{"formula": "Zr8Cu3Ag", "sg": "P4/mmm, No. 123", "xc": "r2SCAN", "closest Zr–Cu contact distance [Å]": 2.85, "closest Zr–Ag contact distance [Å]": 3.02}
{"formula": "La2Rh2Au", "sg": "Cmmm, No. 65", "xc": "r2SCAN", "K0 [GPa]": 79}
{"formula": "Sc3Au5", "sg": "P4/mmm", "xc": "r2SCAN", "closest Sc–Au contact distance [Å]": 2.84, "distance between nearest gold atoms [Å]": 2.87}
{"formula": "ScNbPd14", "sg": "P4/mmm, No. 123", "xc": "r2SCAN", "hyperbolic bandwidth [eV]": 0.00, "mean interband ε″ (800–2500 nm)": 44}
{"formula": "RbMnAcBr6", "sg": "P-31c, No. 163", "xc": "r2SCAN+U+rVV10", "energy above the hull (EAH) [meV atom⁻¹]": 96, "crystal density [g/cm³]": 4.12, "heat of formation with spin-orbit effects included [eV/atom]": -1.844}
{"formula": "La3MnGa3", "sg": "C2/m, No. 12", "xc": "r2SCAN", "mean Bader basin volume V_Bader of La [Å³]": 26.3, "mean Bader basin volume V_Bader of Mn [Å³]": 18.9, "mean Bader basin volume V_Bader of Ga [Å³]": 27.7}
{"formula": "CaNi2AsN", "sg": "Cmcm", "xc": "r2SCAN", "2p-projected electron count per N site in the occupied bands": 4.5, "nitrogen 2p band centre (filled states only, Fermi level at zero) [eV]": -3.90}
{"formula": "NaPdGaO4", "sg": "Imma", "xc": "HSE06", "theoretical E_gap [eV]": 2.7}
{"formula": "calcium ferrite-type CaAl2O4", "sg": "Pnma", "xc": "r2SCAN", "C44 [GPa]": 140, "C55 [GPa]": 140, "C66 [GPa]": 121}
{"formula": "Ir2Ga", "sg": "P2/m, No. 10", "xc": "r2SCAN", "reflectance at 450 nm [%]": 55, "reflectance at 550 nm [%]": 59, "reflectance at 633 nm [%]": 61, "reflectance at 650 nm [%]": 62}
{"formula": "Cs2InV2F7", "sg": "I4/mmm, No. 139", "xc": "r2SCAN+U", "me* [mₑ]": 0.71}
{"formula": "Rb2PuO2Cl4", "sg": "C2/m, No. 12", "xc": "r2SCAN+U", "electric field gradient Vzz at Rb [×10²¹ V/m²]": -1.01, "electric field gradient asymmetry η at the rubidium nucleus": 0.33, "absolute value of the nuclear quadrupole coupling constant of rubidium [MHz]": 3.25, "highest Rb NQR frequency [MHz]": 1.66, "electric field gradient Vzz at O [×10²¹ V/m²]": 2.75, "electric field gradient asymmetry η at the oxygen nucleus": 0.06}